Calculated properties

an As dangling bond (backed by one Al, one Ga and one In) with added OH near the interface of Al2O3 on As-terminated In0.5Ga0.5As(001), 0.8 Å into the In0.5Ga0.5As from interface 2, the lower As-terminated (001) face of In0.5Ga0.5As against Al2O3 by r2SCAN (remark: one site in one model; shallow levels aren't counted; a lower structure may be missing; the passivant doesn't stay bonded at the defect; the defect moves or rebonds away from this site) -> stable charge state across the In0.5Ga0.5As band gap -1 e